Simulation summary

When tetragonal NaCu2AsSe4 (No. 121) is calculated with a learned potential, on a structure that the potential relaxed and DFT didn't, the volume by a learned potential, on a structure that it relaxed and DFT didn't is 23.01 Å³ per atom, the formation energy by a learned potential, on a structure that it relaxed and DFT didn't is -0.398 eV per atom and the energy above rivals by a learned potential, on a structure that it relaxed and DFT didn't is 27 meV per atom.